DFT results

Q: What does PBEsol against the same mixture give for K2Se5 (space group Cmcm) (compare: mixture)?
A: The formation energy with respect to competing phases (PBEsol) is -25 meV/atom.

Task: estimate the PBEsol against the same mixture result for Ru3RhB6 (space group P-6m2) (compare: mixture).
Answer: formation energy with respect to competing phases (PBEsol) 35 meV/atom

Task: estimate the PBEsol against the same mixture result for NaZnNi2O4 (space group C2/m) (compare: mixture).
Answer: formation energy with respect to competing phases (PBEsol) 43 meV/atom

Task: estimate the PBEsol against the same mixture result for RbKSn4 (space group Cm) (compare: mixture).
Answer: formation energy with respect to competing phases (PBEsol) 14 meV/atom

Task: estimate the PBEsol against the same mixture result for TbMgNiH4 (space group P2_13) (compare: mixture).
Answer: formation energy with respect to competing phases (PBEsol) 75 meV/atom

Q: What does PBEsol against the same mixture give for NaCo(CO3)2 (space group R-3) (compare: mixture)?
A: The formation energy with respect to competing phases (PBEsol) is -18 meV/atom.

Q: What does PBEsol against the same mixture give for ZrBe2 (space group P6/mmm) (compare: mixture)?
A: The formation energy with respect to competing phases (PBEsol) is 37 meV/atom.

Task: estimate the PBEsol against the same mixture result for NbPdZn2 (space group Fm-3m) (compare: mixture).
Answer: formation energy with respect to competing phases (PBEsol) 231 meV/atom